First-principles data

Within Meep, on r2SCAN, LaPd2Si [Pnma] is found to have a contrast of the mask's dense lines of 95.0 % and a mask's difference in best focus between two pitches of 7.7 nm.